Formula; Space group; System; Functional; Result; experimental value
orthorhombic Ga5Nb2Zn; Cmmm; -; DFT-PBEsol; "mean density of states in a window of roughly ±0.2 eV centred on E_F 0.265 states/eV per atom; VRH shear modulus G 100.2 GPa; Young's modulus (Voigt–Reuss–Hill average) 242.1 GPa; Hill-averaged Poisson ratio 0.209; v_L (polycrystal) 5.793 km/s; v_t (polycrystal) 3.514 km/s"; -
high-pressure clinoenstatite (MgSiO3); C2/c; -2.25% biaxial strain in the (001) plane, other dimensions held; DFT-HSE06; "calculated direct gap E_g,dir 7.004 eV; strain energy per atom 9.381 meV/atom; average in-plane stress (tensile positive) -6.991 GPa"; unstrained MgSiO3 (enstatite, Pbca): band gap 8.8 eV (300 K, normal-incidence specular reflectance)
AsCrF6; R-3; -; DFT-r2SCAN; mean atomic volume 13.0 Å^3/atom; -
cubic AsBa2; Fm-3m; -; DFT-PBEsol; electron MFP at room temperature 4.203 nm; -